Calculated properties

formula & space group & case & theory & remark & result \\
\hline
bare (100) face of TiN & - & reaction MoOCl4 → MoOCl3* + Cl* at a full inhibitor layer of bis(dimethylamino)dimethylsilane (bound by SiMe2(NMe2)2 → SiC4H12N* + C2H6N*; 1.1 per nm²), in-plane cell area 1.78 nm² & r2SCAN+rVV10 & - & Bader charge of the reacting Ti atom at the transition state 1.78 e; Bader charge of the reacting Mo atom at the transition state 1.44 e; Bader charge of the reacting Cl atom at the transition state -0.70 e \\
β-Si3N4(0001) with 6.0 F and 6.0 NH per nm² & - & F atom (bonded to N of the surface) of reacted F2 (split into F (on N) and F (on Si)), adsorbate coverage of 0.67 per nm² & PBEsol ΔSCF on r2SCAN+rVV10 geometries & not checked against measurements; other products may be lower; less sure, as electrons probably drifted into a level that the hole pulls down & core-level F 1s binding-energy shift (relative to F bonded to F in gaseous F2) -6.07 eV \\
gaseous Ru(C4H6)(CO)2 & - & name: (butadiene)dicarbonylruthenium & binary-encounter-Bethe (BEB) theory on Hartree-Fock orbitals with an ωB97M-V threshold & not checked against measurements; Hartree-Fock's electronic state may differ from DFT's & total electron-impact ionization cross section at 70 eV 19.4 Å²; total electron-impact ionization cross section at 100 eV 19.4 Å²; total electron-impact ionization cross section at 200 eV 15.9 Å²; total electron-impact ionization cross section at 500 eV 9.64 Å²; total electron-impact ionization cross section at 1000 eV 5.92 Å² \\
Al₂Cu & I4/mcm & vacancy-mediated Zn diffusion, substituting for Al, as a complex with a vacant Al site & optB86b-vdW on r2SCAN geometries & not checked against measurements & solute-vacancy binding energy (positive if they attract) 0.16 eV \\
2×1-reconstructed Si(100) with both atoms of each dimer terminated by one H apiece & - & reaction Si-H* + Ru(C6H6)(chd) → Si-Ru(C6H6)(chd·H)* (Ru(C6H6)(chd) = (benzene)(1,3-cyclohexadiene)ruthenium), in-plane cell area 1.18 nm² & optB88-vdW//r2SCAN+rVV10 & r2SCAN+rVV10 missed its lab check on barriers; a lower path may exist & activation barrier (from the adsorbed state) 1.45 eV; transition-state energy (relative to the separated reactants) 0.71 eV \\
the reaction SiHBr* → SiH* + Br* on Mo/Si-terminated tetragonal MoSi2(110) & - & - & optB88-vdW//rev-vdW-DF2 & the same calculation in rev-vdW-DF2 missed its lab check & activation barrier from the adsorbed reactant 0.14 eV \\
pair of neutral Li and Na atoms in vacuum & - & lowest state found, E(AB) − E(A) − E(B) & scalar-relativistic PBE0 & not checked against measurements & interaction energy (0.6 Å apart) 78.48 eV; interaction energy (0.7 Å apart) 47.43 eV; interaction energy (0.8 Å apart) 29.10 eV; interaction energy (0.9 Å apart) 18.33 eV; interaction energy (1 Å apart) 11.95 eV; interaction energy (1.1 Å apart) 8.105 eV \\
the gas-phase dissociation Sn(NMe2)⁻ → Sn + NMe2⁻ & - & - & ωB97M-V//ωB97X-D3(BJ) & not checked against measurements; an atom's spin-orbit lowering may be too small & dissociation energy at 0 K 2.63 eV \\